First-principles data

We ran hybrid DFT (HSE06) on Sr3SiO5 in P4/ncc and found that its calculated smallest direct band-gap energy Eg,dir is 5.68 eV.